| Compound | Symmetry | System | Functional | Donor ionization energy of the anion vacancy relative to the conduction band edge from DD-RSH-CAM [eV] | Acceptor charge transition level (CTL) of the defect above EV in DD-RSH-CAM [eV] | DD-RSH-CAM energy separation between the deepest defect level and the nearer of the VBM and CBM [eV] |
|---|---|---|---|---|---|---|
| BeCl4Mg | Cmcm | v_Cl center | the study of a defect in DD-RSH-CAM (with r2SCAN+rVV10's lattice and size correction) | 2.27 | 5.64 | 2.27 |